Calculated properties

crystal, space group, case, functional, remark, result
α-cristobalite SiO2(101) surface carrying 4.9 Si-H per nm², -, "O atom (in C2H5O2; bonded to C, and to Si of the surface) of reacted acetic acid (turned into C2H5O2 (with H from the slab, on Si)), adsorbate coverage of 0.61 per nm²", PBEsol ΔSCF on r2SCAN+rVV10 geometries, "its lab check passed, but had no case like this; other products may be lower", binding energy Eb of the oxygen 1s level with respect to the vacuum level of the surface without adsorbates (calibrated to one measured line) 537.62 eV; O 1s BE shift from the substrate signal -0.08 eV
cubic In2O3, -, "molybdenum atom occupying an indium lattice site next to a gallium atom occupying an indium lattice site, net charge +3, at the In lattice position having 6 O atoms 2.13 to 2.23 Å away", DFT-r2SCAN, -, QTAIM charge of a single In atom 4.6 Å away from the defect centre 1.95 e; QTAIM charge of a single In atom 4.8 Å away from the defect centre 1.94 e
cubic intermetallic CuPd, Pm-3m, pure shear stress on the (110) plane in the [1-11] direction, RPBE, "so low a stress is rough, and there may be a later peak; past the first instability in r2SCAN", true (Cauchy) shear stress when sheared by 14% 0.49 GPa
amorphous oxide of Ga and Zn in the atomic ratio 1:1, -, "Zn atom (bonded to 5 O; 2.49 Å from the defect) at interstitial H (charge -1; as a hydroxyl; nearest metals Ga at 2.4 Å, Zn at 2.5 Å, Zn at 2.5 Å, Ga at 2.8 Å and Ga at 3.0 Å)", DFT-r2SCAN, "not checked against measurements; a learned potential made the glass; metals trap two of the electrons; without the cell's charged background, about 0.2 eV higher per unit of positive charge; with the core hole its sign may differ", "Zn 1s XPS binding energy shift (initial-state approximation) referenced to the mean of all Zn sites in the defect-free film 0.12 eV; initial-state contribution to the Zn 1s binding energy shift, referenced to the same atom with no defect present -0.04 eV"
N(CH3)2-precovered Mo(110) (4.5 N(CH3)2 per nm²) with adsorbed CHOH, -, cell cross-section 1.12 nm^2, rev-vdW-DF2, -, Bader net charge Q_ads -0.77 e; change in work function due to adsorption 0.19 eV; largest harmonic frequency of the adsorbed species 3526 1/cm
amorphous In-Ga-Zn oxide (In:Ga:Zn = 1:3:2), -, "Zn atom (bonded to 4 O at 1.92 to 2.15 Å), defect-free, quenched sample 6", HSE06 on r2SCAN geometries, "such values missed their lab check; a learned potential made the glass; the sign means little, as η is near 1", QCC C_Q for Zn-67 -24.4 MHz
wurtzite GaN, P63mc, "Sn on Ga's site next to a vacancy of N, in its lowest form at each charge", DFT-HSE06, not checked against measurements, "(+1/0) donor level above the valence band 2.59 eV; pressure coefficient of ε(+1/0) − EV -5 meV/GPa; pressure dependence of the (+1/0) level depth below EC, d(EC − ET)/dP 43 meV/GPa"
"thermal atomic layer deposition of Ni2Al3 from sequential pulses of Ni(acac)2, Al(CH3)3 and H2 on the Al-terminated Ni2Al3(10-11) surface", -, "doses: 10 Pa for 2 s then 100 Pa for 10 s then 100 Pa for 10 s, with 5 s purges, acac: acetylacetonate", a mean-field microkinetic model on rev-vdW-DF2 (worse than guessing on published processes), "this model missed its lab check; the precursor already loosens a ligand as it lands; the model has no sink for the precursor's carbon, so any that stays limits growth; saturation is unsure, as dense layers rebuild the surface; no growth of Ni2Al3, with solid Al2O3 favoured; that may be false, as this functional puts deposition too far uphill", net areal density of Al atoms added per cycle at 100 °C 0.00 atoms/nm²; net areal density of Ni atoms added per cycle at 100 °C 0.00 atoms/nm²
TaN, Fm-3m, "free-standing 0.66 nm thick (100) film, 3 atomic layers", DFT-r2SCAN, not checked against measurements, formation energy per atom relative to the parent bulk crystal at 0 K 0.290 eV/atom; excess energy normalized by the nominal surface area at 0 K 1.44 J m-2
Si3H8* → SiH3SiH2SiH2* + H* on Si-terminated NbSi2(10-12) with 13.7 Si/nm² preadsorbed, -, cell cross-section 1.53 nm^2, r2SCAN+rVV10//rev-vdW-DF2, the same calculation in rev-vdW-DF2 missed its lab check on clean surfaces' barriers; the layer has a lower arrangement that the search missed, forward activation barrier from the adsorbed reactant 0.58 eV; reverse barrier referenced to the products adsorbed separately 1.69 eV; apparent activation energy relative to the gas-phase reactant 0.03 eV
gas-phase silylation Ni(dmap)2 + Si2H6 → Ni(SiH3)(dmap) + SiH3OCH(CH2N(CH3)2)(CH3), -, dmap: 1-dimethylamino-2-propoxide, ωB97M-V//ωB97X-D3(BJ), -, Eckart tunneling enhancement factor at 100 °C for the highest TS of the reaction on the triplet surface 1; Eckart tunneling enhancement factor at 200 °C for the highest TS of the reaction on the triplet surface 1; Eckart tunneling enhancement factor at 300 °C for the highest TS of the reaction on the triplet surface 1; Eckart tunneling enhancement factor at 400 °C for the highest TS of the reaction on the triplet surface 1
4H-SiC, P63mc, "magnesium atom occupying a silicon lattice site next to an aluminum atom occupying a silicon lattice site, 4H polytype, charge -1, spin 1, on the hexagonal site of Si and the quasi-cubic site of Si, about Cs symmetry, nucleus: C with 3 Si at 1.86 to 1.87 Å and 1 Mg at 2.15 Å, 3.55 Å from the atom with the most spin", r2SCAN on HSE06 geometries, in a test radical the isotropic part was over 25% off the all-electron value, A_iso(¹³C) 36.6 MHz; anisotropic ¹³C HFC A_aniso (A∥ = A_iso + 2A_aniso) 23.1 MHz